[HSE06] ordered In0.25Al0.75As [P-43m], +1.6% [001] uniaxial strain: calculated lowest direct band-gap energy E_dir = 2.144 eV
[PBEsol] CaAg2As2 [P-3m1]: mean atomic volume = 21.4 A^3/atom
[vdW-DF2] Nb5Mo [P4/mmm]: lowest q = 0 optical phonon frequency ν_opt (minus sign if imaginary) = 53.60 cm-1
[PBEsol+DMFT] VRe [Pm-3m]: calculated Eg = 0.00 eV
[MACE-MPA-0 (machine-learned potential)] IrAl2 [P-62m]: bulk modulus B = 183 GPa
[HSE06] tetragonal SrCuO2, +2.4% [110] uniaxial strain: electronic DOS in a window of about ±0.2 eV centered on the Fermi energy = 0.142 states/eV per atom
[PBEsol] YSc5N6 [P-3m1]: bulk modulus B = 204 GPa
[PBEsol+SOC] CuB2O4 [C2/c] (remark: not the ground state): max. atomic spin moment ms = 0.631 Bohr magnetons, maximum absolute m_orb over all atomic sites = 0.112 Bohr magnetons